crystal  symmetry  case  method  remark  magnetic moment per atom [Bohr magnetons per atom]
trigonal ReVS3Se  P3m1  at the lattice parameters of SnReS3Se  LDA  -  0.1
hexagonal Gd2O3  P6/mmm  -  LDA  -  2.8
tetragonal NiMn2Fe  P4/mmm  -  r²SCAN  not the ground state  2.4
hexagonal FeCuP  P-62m  under an applied pressure of 4 GPa  vdW-DF  -  0.6
Mn3CoCu2Al6  P4/mmm  at 20 GPa  PBEsol  -  0.4
Mn2SiTeO7  Cm  -  WC  -  0.7
Ge2MnTe4  -  sheet  LDA  -  0.4
tetragonal Zr2FeKO6  P4/mmm  -  PBEsol  -  0.5
orthorhombic Ni5Fe3  Pmm2  -  LDA  -  1.4
TiCoMoAl  F-43m  -  PBE  -  0.7
hexagonal MnLiF3  P6322  -  PBE  not the ground state  1.0
tetragonal AlNiLa2O6  P4/mmm  -  PBE  -  0.0
tetragonal MnKF3  P4/mmm  -  HSEsol  -  0.0
trigonal ScGdO3  P3m1  -  LDA  -  1.4
tetragonal Pd2Fe3  I4/mmm  -  LDA (VWN)  -  1.8
Fe5Co3PtNi  Amm2  -1% biaxial strain in the (001) plane  PBEsol  -  1.8
FeMnP2S6  -  sheet  HSE06  -  0.9
hexagonal FeSe  P63/mmc  at the lattice parameters of MnSe  HSE06  -  0.0
rhombohedral SnCuF6  R-3  +1% uniaxial strain parallel to [0001]  PBEsol  -  0.1
tetragonal NiPtFe2  I4/mmm  -  r²SCAN  -  1.8
Co3Ni2Pd  P-3m1  -  PBE  -  1.1
trigonal SnVS4  P-3m1  -1% uniaxial strain parallel to [1-100]  PBE+D3(BJ)  -  0.2
orthorhombic PdCo3  Imm2  FM ordering  PBEsol  -  1.4
LiFeC2O6  R32  +1.5% uniaxial strain along [0001], other dimensions held  PBE  -  0.5